HfTiVSe6, neutral selenium-site vacancy (next to 2 Ti and 1 V) in a sheet, cell size N_atoms = 27 by DFT (r2SCAN) → z_max − z_min of the atomic positions 3.226 angstrom, average displacement of first-nearest-neighbor atoms away from the defect site 0.334 angstrom, largest atomic shift in the host crystal 0.392 angstrom
Cs2NaScH6, (110)-cut slab, approx. thickness 9 Å, Br instead of the outermost H by DFT-PBEsol → z_max − z_min of the atomic positions 10.48 angstrom, nearest-neighbour separation between a substitutional atom and the host film 2.506 angstrom
GaSe, neutral selenium antisite on the gallium site in a sheet, cell size N_atoms = 36 by DFT (r2SCAN) → z_max − z_min of the atomic positions 4.900 angstrom, average displacement of first-nearest-neighbor atoms away from the defect site 0.229 angstrom, largest atomic shift in the host crystal 0.246 angstrom
Ba2AuP, (110)-cut slab, thickness ≈ 8 Å, indices referred to the ordered cell, Bi substituted for the outermost P by DFT-PBEsol → z_max − z_min of the atomic positions 6.024 angstrom, nearest-neighbour separation between a substitutional atom and the host film 3.415 angstrom